Crystal	Case	Method	Remark	Result
the aqueous cleavage of the Si-O bond of Si(OH)2F-OH by HF	3 further explicit waters, etchant at 1 mol/L, associative path	r²SCAN-D4/SMD//B3LYP-D4	this method missed its lab check; in ωB97M-V/SMD it lies below a neighboring minimum, so is no barrier from that side	Gibbs energy of the second transition state relative to the separated reactants (H transfer, 25 °C) 10.2 kJ/mol
Ge–Ge bond scission by OH⁻ in water for the germanium model cluster GeH2F–GeH3	3 further explicit waters, etchant at 1 mol/L, associative path	LC-ωPBE-D3(BJ)/SMD//B3LYP-D4	this method missed its lab check; no saddle was found, so a constrained structure stands in for it	Gibbs energy of the second transition state relative to the separated reactants (Ge-Ge breaks, 25 °C) 88.7 kJ/mol